| Formula | Space group | System | Theory | Result |
|---|---|---|---|---|
| Mo3As | Pm-3n | - | PBEsol+DMFT | largest lasting moment of a d shell in the paramagnet 0.084 μB; largest instantaneous moment of a d shell 1.754 μB; mass enhancement of the quasiparticles 1.105 |
| monoclinic Ru<sub>4</sub>TiO<sub>8</sub> | C2/m, monoclinic | - | PBEsol+DMFT | largest lasting moment of a d shell in the paramagnet 0.436 μB; largest instantaneous moment of a d shell 1.677 μB; mass enhancement of the quasiparticles 1.365 |
| cubic Ti<sub>3</sub>GaC | Pm-3m, cubic | - | PBEsol+DMFT | largest lasting moment of a d shell in the paramagnet 0.129 μB; largest instantaneous moment of a d shell 1.598 μB; mass enhancement of the quasiparticles 1.204 |
| CaRuCdH6 | Cm | - | PBEsol+DMFT | largest lasting moment of a d shell in the paramagnet 0.014 μB; largest instantaneous moment of a d shell 1.231 μB |
| rhombohedral V<sub>2</sub>WC<sub>2</sub> | R3m, rhombohedral | - | PBEsol+DMFT | largest lasting moment of a d shell in the paramagnet 0.156 μB; largest instantaneous moment of a d shell 1.748 μB; mass enhancement of the quasiparticles 1.139 |
| Mo3Rh | Pm-3n | - | PBEsol+DMFT | largest lasting moment of a d shell in the paramagnet 0.147 μB; largest instantaneous moment of a d shell 1.783 μB; mass enhancement of the quasiparticles 1.169 |
| hexagonal Cu<sub>2</sub>AsTe | P-6m2, hexagonal | in the Pd<sub>2</sub>AsTe lattice | PBEsol+DMFT | largest lasting moment of a d shell in the paramagnet 0.004 μB; largest instantaneous moment of a d shell 0.389 μB; mass enhancement of the quasiparticles 1.003 |
| tetragonal NbSiSe | P4/nmm, tetragonal | - | PBEsol+DMFT | largest lasting moment of a d shell in the paramagnet 0.092 μB; largest instantaneous moment of a d shell 1.704 μB; mass enhancement of the quasiparticles 1.095 |